r2SCAN predicts that the (100) surface of Pd21Ge8 [I41/a] (ending in half a plane of Pd over Pd and Pd) has a surface energy of 1.5 J/m2.
r2SCAN predicts that the (103) facet of NdRh2Si2 (neodymium rhodium silicide) [I4/mmm] (top layer Rh, then Si) has a surface energy of 1.6 J/m2.
r2SCAN predicts that the (101) surface of BaPd2Sb2 [P4/nmm] (ending in PdSb over PdSb and 2 Ba) has a surface energy of 0.7 J/m2.
r2SCAN gives the (110) surface of L12 TiAl3 [Pm-3m] (ending in half a plane of Al over TiAl) a surface energy of 1.5 J/m2.
r2SCAN predicts that the (100) BaO4Sr surface [C2/m] (top layer 2 O, then BaSr) has a surface energy of 0.3 J/m2.
r2SCAN gives the (11-20) wurtzite SZn surface (top layer SZn, then SZn) a surface energy of 0.5 J/m2.
r2SCAN predicts that the (001) facet of SrO2 (strontium oxide) [I4/mmm] (top layer O, then Sr) has a surface energy of 0.3 J/m2.
r2SCAN+U gives the (0001) facet of FeCrO3 (iron chromium oxide) [R-3] (top layer Fe, then 3 O) a surface energy of 1.2 J/m2.
r2SCAN predicts that the (100) Ca2NSbZn surface [P4/mmm] (top layer half a layer of CaSb, then CaZnN) has a surface energy of 0.8 J/m2.
r2SCAN gives the (10-2) facet of TmP5 (thulium phosphide) [P2_1/m] (top layer half a layer of P, then TmP2) a surface energy of 0.9 J/m2.
r2SCAN predicts that the (001) perovskite CaHfO3 surface (top layer 2 O, then O) has a surface energy of 1.4 J/m2.
r2SCAN+U predicts that the (10-1) B2CoCu2O6 surface [P2_1/c] (top layer O, then 2 Cu and 2 O) has a surface energy of 0.5 J/m2.
r2SCAN+rVV10 predicts that the (100) C9H7AgBF4N7 surface [P2_1/m] (top layer 2 H, then 2 H, 2 C (out of C4N2), 2 C, 2 C, 3 N, 2 H, C2N2 (out of C4N2), F and F) has a surface energy of 0.2 J/m2.
r2SCAN gives the (100) facet of Fe-Co-Sn compound FeCoSn4 [I422] (top layer 2 Sn, then FeCo) a surface energy of 0.8 J/m2.
r2SCAN+rVV10 gives the (10-11) CdI2-type I2Mg surface (top layer I, then Mg) a surface energy of 0.3 J/m2.
r2SCAN predicts that the (021) surface of Ba5Si2N6 [P212121] (ending in 2 Ba over Ba, N, N and 2 Ba) has a surface energy of 0.7 J/m2.
r2SCAN predicts that the (110) GaLiO6Si2 clinopyroxene surface [C2/c] (top layer O, then GaO) has a surface energy of 0.8 J/m2.
r2SCAN predicts that the (131) Ba6FO5 surface [C2/m] (top layer Ba6FO5, then Ba6FO5) has a surface energy of 0.3 J/m2.
r2SCAN+rVV10 gives the (100) NH4NaSO4·2H2O surface [P2_12_12_1] (top layer O (out of NaO), then half a layer of H, Na (out of NaO), O, NH3SO, H2O3, 2 H, 2 H, H2O3, NH3SO, O, NaO, 2 H, NaO and O) a surface energy of 0.4 J/m2.
r2SCAN gives the (100) surface of Sc3NiC4 [Immm] (ending in Sc3NiC4 over Sc3NiC4) a surface energy of 2.3 J/m2.
r2SCAN gives the (11-2) facet of Co-Ni compound Co3Ni7 [C2/m] (top layer Co3Ni7, then Co3Ni7) a surface energy of 2.2 J/m2.
r2SCAN gives the (010) facet of Y-Mg-Rh compound YMg5Rh6 [Cmmm] (top layer Mg2Rh2, then YMgRh2) a surface energy of 1.7 J/m2.
r2SCAN gives the (0001) InNTi2 MAX phase surface (top layer half a layer of In, then Ti) a surface energy of 1.8 J/m2.
r2SCAN+rVV10 gives the (0001) SeSn3Te2 surface [P-3m1] (top layer half a layer of Sn, then Te, Sn and Se) a surface energy of 0.4 J/m2.
r2SCAN gives the (10-14) COZr2 surface [R-3m] (top layer COZr2, then COZr2) a surface energy of 1.7 J/m2.
r2SCAN+rVV10 gives the (110) O5PdSe2 surface [C2/c] (top layer SeO, then 2 O) a surface energy of 0.3 J/m2.
r2SCAN gives the (111) facet of Gd3ScO (gadolinium scandium oxide) [Pm-3m] (top layer half a layer of O, then Gd3Sc) a surface energy of 1.0 J/m2.
r2SCAN gives the (001) surface of LaRhSn2 [Cmcm] (ending in LaRhSn2 over LaRhSn2) a surface energy of 1.0 J/m2.
r2SCAN gives the (10-11) B12BrCs3H12 surface [R-3m] (top layer half a layer of Cs2Br, then H) a surface energy of 0.3 J/m2.
r2SCAN predicts that the (10-10) facet of Ce-Zn-In compound CeZnIn [P6_3/mmc] (top layer ZnIn, then 2 Ce) has a surface energy of 1.4 J/m2.
r2SCAN gives the (112) facet of Fe6AlSi (iron aluminum silicide) [P4/mmm] (top layer Fe6AlSi, then Fe6AlSi) a surface energy of 2.1 J/m2.
r2SCAN predicts that the (111) facet of Pt-Cu compound PtCu3 [Pm-3m] (top layer PtCu3, then PtCu3) has a surface energy of 1.6 J/m2.